First-principles data

Task: estimate the SG4 result for a thin (110)-oriented layer of Ta-Au-Al compound Ta2AuAl (about 8 Å thick, with In for the outermost Al).
Answer: work function 4.40 eV

Q: What does HSEsol give for the (110) surface of Sc3RuPt2 in P4/mmm (4.6 Å film)?
A: The work function is 3.84 eV.

Task: estimate the HSEsol+SOC result for the (010) surface of zirconium germanide (ZrGe) in Cmcm (20.1 Å film) (remark: doubtful: it includes the strain energy of another functional's geometry).
Answer: surface energy 1.72 J/m2

Q: What does DFT-r2SCAN give for Bi-site In (InBi) (9-fold site) in lanthanum bismuth nitride (La7Bi3N2) in I4/mmm (1 in 6)?
A: The substitution energy is 1.11 eV.

Task: estimate the PET-OMat-S (machine-learned potential) result for Sc3GeS2 in Immm (remark: without LO-TO splitting).
Answer: top optical phonon 287 cm-1

Task: estimate the DFT-PBEsol result for the Cr-Rh compound CrRh2 in I41/amd.
Answer: net moment 0.45 μB/atom

Q: What does DFT-HSE06 give for the (001) surface of Nb-Ga compound NbGa in I41/amd (9.8 Å film) (remark: doubtful: it includes the strain energy of another functional's geometry)?
A: The surface energy is 2.11 J/m2.

Task: estimate the DFT-r2SCAN result for Ni substituting for Co in HfRhCoIn in I-4m2 (1 in 8).
Answer: density of states within about 0.4 eV of the Fermi level 0.368 states/eV per atom, spin polarisation near the Fermi level 14.62 %, net spin moment of the cell 0.377 μB and largest spin moment on one atom 1.593 μB

Q: What does DFT-r2SCAN give for PdPtCo2Ge2 in P4mm?
A: The lattice constant a is 3.621 Å and the lattice constant c is 6.229 Å.

Task: estimate the DFT-HSE06 result for the (100) surface of LaRhPdSbAs in P4/nmm (8.9 Å film).
Answer: work function 4.21 eV

Q: What does DFT-PBEsol give for Ag-site Au (AuAg) in Sr-Mg-Ag-Zn compound SrMg4AgZn2 in R-3m (1 in 4)?
A: The substitution energy is -0.92 eV.

Q: What does DFT-PBEsol give for the (110) surface of Sc5Sb4S in I4/mmm (5.7 Å film)?
A: The surface energy is 0.57 J/m2.

Q: What does DFT-r2SCAN give for Cr-site Ni (NiCr) in Cr-Pd-Au compound CrPd2Au in P4/mmm (1 in 8) (remark: doubtful)?
A: The substitution energy is 0.75 eV.

Q: What does SG4 give for sodium gallium hydride (Na3GaH6) in Fm-3m?
A: The birefringence (extraordinary less ordinary index) is 0.000.

Q: What does DFT-r2SCAN give for a neutral Ti vacancy in TiNb2Ga4 in I4/mmm (28-atom cell)?
A: The density of states within about 0.4 eV of the Fermi level is 0.431 states/eV per atom.

Task: estimate the PET-OMat-S (machine-learned potential) result for Ta2MoN3 in P-6m2.
Answer: shear modulus (Hill average) 194.8 GPa, Young's modulus (Hill average) 492.4 GPa, elastic constant C11 610.0 GPa, elastic constant C12 201.2 GPa, elastic constant C13 203.0 GPa and elastic constant C33 705.5 GPa

Task: estimate the DFT-r2SCAN result for the (110) surface of francium niobium bromide (Fr2NbBr6) in Fm-3m (11.4 Å film).
Answer: work function 4.27 eV

Task: estimate the DFT-HSE06 result for ordered ZnS0.625Se0.125Te0.25 in P3m1.
Answer: lattice constant a 3.989 Å and lattice constant c 26.12 Å

Q: What does DFT (LDA) give for the (010) surface of In5PAsSb3 in Imm2 (8.9 Å film) (remark: doubtful: it includes the strain energy of another functional's geometry)?
A: The surface energy is 0.54 J/m2.

Task: estimate the mBEEF result for the (100) surface of hafnium nickel silicide (Hf2NiSi2) in P4/mbm (9.2 Å film).
Answer: density of states within about 0.2 eV of the Fermi level 0.461 states/eV per atom

Q: What does SevenNet-l3i5 (machine-learned potential) give for the V-Cr compound V5Cr3 in P4/mmm?
A: The shear modulus (Hill average) is 52.55 GPa, the Young's modulus (Hill average) is 146.6 GPa, the elastic constant C11 is 343.9 GPa, the elastic constant C12 is 182.0 GPa, the elastic constant C13 is 183.3 GPa and the elastic constant C33 is 306.8 GPa.

Task: estimate the DFT-r2SCAN result for the (100) surface of BaNi2SnSb in P4/nmm (9.0 Å film).
Answer: work function 3.67 eV

Task: estimate the DFT-r2SCAN result for a neutral Cu-on-W antisite defect (CuW) (12-fold site) in W-Ru-Cu-Al compound W2RuCuAl4 in Pmm2 (32-atom cell).
Answer: density of states within about 0.4 eV of the Fermi level 0.467 states/eV per atom

Task: estimate the DFT-HSE06 result for Rb2ThCl2I4 in C2/m.
Answer: lattice constant a 13.61 Å, lattice constant b 8.632 Å and lattice constant c 6.788 Å